Calculations on a GeSb4Te6S(0001) slab (P-3m1, no. 164) (Te-terminated, with Sb and S beneath, from the bulk band edges) with r²SCAN+rVV10 yield an electron affinity of 4.3 eV.